Calculated properties

According to PBEsol, FrRbLuInI6 (space group F-43m) has an enthalpy of formation of -1.4 eV/atom. At the LDA level, LiNaS (space group F-43m) shows an electron effective mass m* of 0.32 m_0. According to HSE06, manganese sulfide (MnS) (space group I-4m2) has an enthalpy of formation of -1.2 eV/atom. In the lab, MnS (amorphous) shows a formation enthalpy of -1.11 eV/atom (298 K, precipitated). According to CAM-B3LYP+SOC, chalcopyrite ZnSnP2 (space group I-42d) has a computed lowest direct bandgap of 4.054 eV. As measured, it has a band gap of 1.66 eV (chalcopyrite, at Γ).